Compound	Case	Functional	Remark	Core-level N 1s binding-energy shift (relative to N bonded to 2 C and Hf in gaseous Hf(NEtMe)4) [eV]	Initial-state part of the N 1s shift (relative to N bonded to 2 C and Hf in gaseous Hf(NEtMe)4) [eV]	Final-state (screening) part of the N 1s shift (relative to N bonded to 2 C and Hf in gaseous Hf(NEtMe)4) [eV]
α-cristobalite SiO2(101) with 4.9 single silanols per nm²	N atom (in C8H21HfN2O2; bonded to 2 C and Hf; one of 2 alike) of the adsorbed product of the step O-Hf(NEtMe)3* + glycol → O-Hf(NEtMe)2(OCH2CH2OH)* + HNEtMe (earlier: Hf(NEtMe)4 binds at O-H and loses NEtMe as HNEtMe), coverage 0.61 per nm²	r2SCAN ΔSCF on r2SCAN+rVV10 geometries	not checked against measurements; the product may have lower forms	0.24	0.70	-0.46